Simulation summary

revTPSS predicts that SnTi2PbO6 (space group Amm2) has a calculated maximum gap around the Fermi energy of 1.473 eV and a calculated HOMO-LUMO energy gap ΔEHL of 1.473 eV.
r²SCAN+D3(BJ)-ATM gives a wolframite-type gallium niobate(001) slab (9.9 Å film) a calculated direct band gap of 3.058 eV.
MACE-MPA-0 (machine-learned potential) gives TaTeSe3 (space group Ama2) an atomic volume of 24.9 Å3/atom.
HSE predicts that La3Pt2NiIn3 (space group P-62m) has an atomic volume of 23.4 Å3/atom.
r²SCAN+D3(BJ) gives W3ReSe4Te4 (space group Imm2) an enthalpy of formation of -0.27 eV per atom.
LDA predicts that Cu4Si2Te5Se (space group P1) (remark: doubtful: it includes the strain energy of another functional's geometry) has an excess enthalpy over a mechanical mixture of Cc Cu2SiSe3 and Cc Cu2SiTe3 of 18.42 meV atom⁻¹.
r²SCAN predicts that Sb substituting for Si (next to 1 Al and 6 Mn) in Mn3Al2Si3 (space group P-1) (1 in 12) (remark: doubtful: the cells may be in different spin or electronic states, so their differences needn't come from the stated change) has an average DOS within approximately ±0.4 eV of the Fermi level of 0.371 states/eV per atom, a near-EF spin polarization of -60.36 % and a maximum spin magnetic moment on a single atom of 2.194 μB.
HSE06+D3 predicts that a two-dimensional (2D) nanosheet of MgI2 (magnesium iodide) (space group P3m1) (2 layers) has an energy of cleavage of 0.14 J m-2.
GGA-PBEsol predicts that Cd3ZnS4 (space group Pm) has a calculated maximum gap around the Fermi energy of 1.127 eV and a calculated HOMO-LUMO energy gap ΔEHL of 1.127 eV.
HSEsol predicts that a Pt2RuSc3(110) slab (space group P4/mmm) (7.0 Å film) has a work function φ of 3.98 eV.
SCAN+rVV10 predicts that a vanadium atom occupying a Mo lattice site (site 3 of 3) in a sheet of Mo3W2S2Se8 (1 in 6) has a maximum spin magnetic moment on a single atom of 0.463 μB.
GGA-PBEsol predicts that In2Se (indium(I) selenide) (space group C2/m) has an enthalpy of formation of -0.28 eV per atom.
r²SCAN+SOC predicts that a Zn atom occupying a Ga lattice site (Zn_Ga) in GaIr6Ru (space group P4/mmm) (1 in 4) (remark: doubtful: it includes the strain energy of another functional's geometry) has a ΔE_sub of 0.37 eV.
HISS predicts that the (100) surface of RbAgO2 (space group Cmcm) (7.0 Å film) has a CBM depth below vacuum of 2.72 eV.
GGA-PBEsol gives a Cr atom occupying a Co lattice site (Cr_Co) in OsCoF6 (space group R-3) (1 in 4) (remark: doubtful: two programs disagree under PBEsol) a net spin magnetization integrated over the cell of 19 μB and a maximum spin magnetic moment on a single atom of 2.591 μB.
r²SCAN+D3(BJ) predicts that a neutral Pt vacancy (site 5 of 5) in Pt5SSe8Te (space group P3m1) (45-atom cell, from the pure elements) has an E_form of 2.64 eV.